Crystal	Space group	Case	Method	Remark	Result
Co2AlGe	Fm-3m	neutral Al-on-Co antisite, 32-atom cell, from the pure elements	DFT-HSE06	doubtful: it includes the strain energy of another functional's geometry	defect formation enthalpy ΔH$_f$ 1.97 eV
CdIn$_2$SnAsP$_3$	Cm	-	DFT-r2SCAN	-	Debye temperature (elastic) 282.4 K
ThSe2Cl2	C2/m	sheet, 3 layers	HSE12	-	electron affinity (EA) 4.03 eV
karelianite (vanadium sesquioxide)	-	(11-20)-oriented surface, slab thickness = 9.5 Å	HISS	doubtful: it includes the strain energy of another functional's geometry	specific surface energy 1.79 J m⁻²
Be$_2$Zn$_3$Se$_5$	R3m	neutral selenium-site vacancy (site 4 of 5), 40-atom simulation cell	PBEsol+D3(BJ)	-	calculated largest energy gap near the Fermi level 1.155 eV; calculated gap between the highest occupied and lowest unoccupied levels 1.155 eV
CaCu$_9$Cd$_2$	-	film with its surfaces parallel to the (100) planes, with a thickness of about 8 Å	DFT-PBEsol	-	a-axis length 4.996 angstrom; b 8.252 angstrom; avg. NN distance r$_{NN}$ 2.515 angstrom; geometric thickness (center to center of the outermost atoms) 6.979 angstrom
barium bismuth oxyborate (BaBiBO$_4$)	C2/m	-	r2SCAN+D3(BJ)-ATM	-	calculated band gap 3.45 eV
Zr$_2$NiAu$_3$Al$_2$	P3m1	neutral carbon interstitial, 32-atom supercell, elemental reference states	r2SCAN-L	doubtful: it includes the strain energy of another functional's geometry	defect formation enthalpy ΔH$_f$ 0.53 eV
barium copper sulfur fluoride (BaCuSF)	P4/nmm	(100)-oriented surface, slab thickness = 12.1 Å	DFT-HSE06	-	electron affinity (EA) 1.34 eV
RbIn$_5$S$_8$	C2/m	phosphorus substitutional on sulfur (site 4 of 4), 1 in every 16 substituted	r2SCAN+rVV10	-	total spin magnetic moment of the cell 1 Bohr magnetons; largest single-site spin moment (m$_{max}$) 0.414 Bohr magnetons
Ti$_8$Al$_2$CN$_5$	P-3m1	-	DFT (LDA)	-	density of states within about 0.4 eV of the Fermi energy 0.355 states/eV per atom
Pd$_2$B	Pnnm	gold substitutional on palladium, 1 in every 16 substituted	DFT-PBEsol	-	density of states within about 0.4 eV of the Fermi energy 0.260 states/eV per atom